Calculated properties

Compound & Space group & Theory & Remark & Top optical phonon [cm⁻¹] \\
\hline
TiNbMo$_4$ & P2/m & PET-OMAD-S (machine-learned potential) & without LO-TO splitting & 269 \\